DFT results

Formula  Case  Method  Remark  Infrared intensity I⊥ (per cell, field perpendicular to the surface plane) [km/mol]
α-cristobalite SiO2(101) with 4.9 single silanols per nm²  band of the rock of CH3 bonded to C (mixed with the C-C stretch of CH3 bonded to C; the 2nd highest in wavenumber of 3 such; 2 modes per cell) at the reacting site after the step O-HfCl3* + iPrOH → O-HfCl2(OiPr)* + HCl (earlier: HfCl4 binds at O-H and loses Cl as HCl), 1.6 nm² cell  rev-vdW-DF2  not checked against measurements; the product may have lower forms  8.8